Computed values

DFT (r2SCAN) predicts that Ba1 Nb2 O6 (space group Pmma) (biaxially strained by -1.2% in the (001) plane) has a mean electron effective mass of 0.64 m_e.